r2SCAN gives CsNaHfO<sub>3</sub> (Cmcm) (calculated at 300 K) a phonon frequency below which 50% of the heat is carried of 46 1/cm and a phonon frequency below which 90% of the heat is carried of 389 1/cm.
r2SCAN gives wurtzstannite CZGeS (at 600 kelvin) a phonon frequency below which 50% of the heat is carried of 40 1/cm and a phonon frequency below which 90% of the heat is carried of 71 1/cm.
r2SCAN gives Ba<sub>3</sub>ZnTiWO<sub>9</sub> (P6<sub>3</sub>mc) (calculated at 600 K) a phonon frequency below which 50% of the heat is carried of 57 1/cm and a phonon frequency below which 90% of the heat is carried of 262 1/cm.
r2SCAN predicts that MnB4 (Pnnm) (at 300 K) has a phonon frequency below which 50% of the heat is carried of 164 1/cm and a phonon frequency below which 90% of the heat is carried of 323 1/cm.
r2SCAN predicts that CaTi<sub>4</sub>O<sub>9</sub> (P4/n) (calculated at 300 K) has a phonon frequency below which 50% of the heat is carried of 71 1/cm and a phonon frequency below which 90% of the heat is carried of 334 1/cm.
r2SCAN+rVV10 gives CdI2-type TiTe<sub>2</sub> (calculated at 300 K) a phonon frequency below which 50% of the heat is carried of 52 1/cm and a phonon frequency below which 90% of the heat is carried of 99 1/cm.
r2SCAN gives Ag2CdZn3Ga2S8 (P1) (at 300 K) a phonon frequency below which 50% of the heat is carried of 28 1/cm and a phonon frequency below which 90% of the heat is carried of 92 1/cm.
r2SCAN gives stannite CuZn2InS4 (I-42m) (at 300 K) a phonon frequency below which 50% of the heat is carried of 42 1/cm and a phonon frequency below which 90% of the heat is carried of 75 1/cm.
r2SCAN gives Gd<sub>3</sub>AuO<sub>6</sub> (P-1) (calculated at 600 K) a phonon frequency below which 50% of the heat is carried of 44 1/cm and a phonon frequency below which 90% of the heat is carried of 157 1/cm.
r2SCAN gives Be2SeS (I-42d) (at 300 K) a phonon frequency below which 50% of the heat is carried of 68 1/cm and a phonon frequency below which 90% of the heat is carried of 154 1/cm.
r2SCAN+rVV10 gives Sr2CaAs2 (Ibam) (at 600 K) a phonon frequency below which 50% of the heat is carried of 66 1/cm and a phonon frequency below which 90% of the heat is carried of 212 1/cm.
r2SCAN predicts that tetragonal LaFeAsO (calculated at 300 K) has a phonon frequency below which 50% of the heat is carried of 64 1/cm and a phonon frequency below which 90% of the heat is carried of 243 1/cm.
r2SCAN predicts that zircon-type ScVO4 (I41/amd) (at 300 K) has a phonon frequency below which 50% of the heat is carried of 139 1/cm and a phonon frequency below which 90% of the heat is carried of 357 1/cm.
r2SCAN gives triclinic Ba2 Cu1 O6 Te1 (P-1, no. 2) (at 300 kelvin) a phonon frequency below which 50% of the heat is carried of 47 1/cm and a phonon frequency below which 90% of the heat is carried of 183 1/cm.
r2SCAN gives Gd<sub>2</sub>SnS<sub>5</sub> (Pbam) (calculated at 300 K) a phonon frequency below which 50% of the heat is carried of 56 1/cm and a phonon frequency below which 90% of the heat is carried of 146 1/cm.
r2SCAN predicts that TaPd<sub>2</sub> (Immm) (calculated at 300 K) has a phonon frequency below which 50% of the heat is carried of 90 1/cm and a phonon frequency below which 90% of the heat is carried of 148 1/cm.
r2SCAN gives LiCa<sub>3</sub>OsO<sub>6</sub> (R-3c) (calculated at 300 K) a phonon frequency below which 50% of the heat is carried of 61 1/cm and a phonon frequency below which 90% of the heat is carried of 198 1/cm.
r2SCAN gives BaCa(CO3)2 (P21/m) (at 300 K) a phonon frequency below which 50% of the heat is carried of 47 1/cm and a phonon frequency below which 90% of the heat is carried of 206 1/cm.
r2SCAN+U gives Y<sub>2</sub>MnCrO<sub>6</sub> (P2<sub>1</sub>/c) (calculated at 600 K) a phonon frequency below which 50% of the heat is carried of 80 1/cm and a phonon frequency below which 90% of the heat is carried of 287 1/cm.
r2SCAN+U predicts that Li<sub>2</sub>Ni<sub>3</sub>AsO<sub>8</sub> (R-3) (calculated at 300 K) has a phonon frequency below which 50% of the heat is carried of 85 1/cm and a phonon frequency below which 90% of the heat is carried of 185 1/cm.
r2SCAN predicts that Ba<sub>2</sub>TbNbO<sub>6</sub> (I4/m) (calculated at 300 K) has a phonon frequency below which 50% of the heat is carried of 127 1/cm and a phonon frequency below which 90% of the heat is carried of 349 1/cm.
r2SCAN gives Sr<sub>2</sub>CuO<sub>2</sub>Br (R-3m) (calculated at 300 K) a phonon frequency below which 50% of the heat is carried of 62 1/cm and a phonon frequency below which 90% of the heat is carried of 115 1/cm.
r2SCAN predicts that gamma-TeO<sub>2</sub> (calculated at 600 K) has a phonon frequency below which 50% of the heat is carried of 39 1/cm and a phonon frequency below which 90% of the heat is carried of 279 1/cm.
r2SCAN gives zeta-V2O5 (C2/m) (at 600 K) a phonon frequency below which 50% of the heat is carried of 71 1/cm and a phonon frequency below which 90% of the heat is carried of 403 1/cm.